compound  case  method  remark  valence band edge of GaSe-type AlTe relative to the vacuum below the polar layer [eV]  conduction band edge of GaSe-type AlTe relative to the vacuum below the polar layer [eV]
monolayer AlTe isostructural with GaSe, on a monolayer of polar In$_{2}$S$_{3}$ isostructural with α-In$_{2}$Se$_{3}$  1×1 on 1×1 cells, the polar layer strained to fit, the polar layer's dipole away from GaSe-type AlTe, which lies on its sixfold side  r2SCAN+rVV10  not checked against measurements; rough, as the gap is nearly or fully closed  -4.590  -2.606